Simulation summary

Si adatom on the WSi<sub>2</sub>(101) surface terminated by Si atoms (bulk space group C11b), unreconstructed surface, lowest-energy termination / r2SCAN + transition-state theory with r2SCAN vibrations (remark: this method missed its lab check on pure metals' adatoms; this ideal face wouldn't be stable in equilibrium) / log10 of the single-defect diffusivity transverse to [010] in cm² s⁻¹ at 300 °C: -7.1
Si adatom on the MoSi<sub>2</sub>(112) surface terminated by Si atoms (bulk space group C11b), surface reconstructed within the as-cleaved cell, lowest-energy structure found / r2SCAN + transition-state theory with r2SCAN vibrations (remark: this method missed its lab check on pure metals' adatoms; may depend on the cell's size; this form of the face wouldn't be stable in equilibrium) / log10 of the single-defect diffusivity transverse to [11-1] in cm² s⁻¹ at 300 °C: -8.4
OsSi (space group Pm-3m), interstitial Os / PBEsol + transition-state theory with r2SCAN vibrations (remark: the same calculation in r2SCAN missed its lab check on diffusion in compounds; a lower path may exist) / base-10 logarithm of the defect diffusivity in cm²/s at 300 °C: -8.8
Si surface vacancy on C40 NbSi<sub>2</sub>(10-11) (Si-terminated), surface reconstructed within the as-cleaved cell, lowest-energy structure found / r2SCAN + transition-state theory with r2SCAN vibrations (remark: this method missed its lab check on pure metals' adatoms; its lowest form is 2 × Si vacancy plus Si adatom; a lower path may exist; this form of the face wouldn't be stable in equilibrium) / log₁₀(D<sub>∥</sub> / cm² s⁻¹) of the defect at 300 °C, parallel to [010]: -11.3 / common logarithm of the surface mass-transport product δD (cm³/s) for diffusion along [010] in stoichiometric material at 100 °C: -28.7 / common logarithm of the surface mass-transport product δD (cm³/s) for diffusion along [010] in stoichiometric material at 300 °C: -22.1 / common logarithm of the surface mass-transport product δD (cm³/s) for diffusion along [010] in stoichiometric material at 400 °C: -20.3